Computed values

Task: estimate the r2SCAN+rVV10 result for Fd-3m HfMo₂(110) on top of Pnma GdGaO₃(100).
Answer: shortest distance across 2.06 Å and interface dipole -0.18 eV